formula, system, theory, remark, change in zero-point energy on sublimation [kJ/mol]
solid C10H20ClN2Sb (SMILES CC(C)(C)[N]1C=C[N](C(C)(C)C)[Sb]1[Cl]), 8-formula-unit primitive cell of the Pbca molecular solid, rev-vdW-DF2, "this method missed its lab check on differences between like compounds; the crystal's bond lengths may be wrong, to judge by measurements", -3.9
solid C3H9BF3P (SMILES C[P+](C)(C)[B-](F)(F)F), "molecular crystal in the P21/m structure, primitive cell of 2 formula units", rev-vdW-DF2, this method missed its lab check on differences between like compounds, -6.2